At the HISS level, a Si vacancy with added H near the interface of nitrided SiO2 on 4H-SiC(11-20) (2.2 Å into the 4H-SiC from interface 1) (remark: one site in one model; the same calculation in HSE06 missed its lab check) shows a thermodynamic charge-state transition energy (-1/-2) measured from the valence band top of 4H-SiC of 2.66 eV and a thermodynamic charge-state transition energy (-2/-3) measured from the valence band top of 4H-SiC of 3.32 eV.